Simulation summary

tetragonal strontium titanate, rhenium on the titanium site, net magnetization 1 μB (q = +2), 2 μB (q = +1) | HSE06 + one-dimensional multiphonon theory (remark: the carrier changes its orbital on the way; depends on the cell's size; may include a distortion of the host itself; from an extrapolated curve; such values missed their lab check badly, and real capture can be far faster) | direct multiphonon hole capture cross-section at 150 K, charge state +1 6.9e-21 cm² | direct multiphonon hole capture cross-section at 450 K, charge state +1 5.5e-20 cm² | C_p (300 K, direct multiphonon capture, defect charge q = +1 before capture) 1.1e-13 cm³/s | activation energy of the hole capture cross section near 300 K for charge state +1 0.06 eV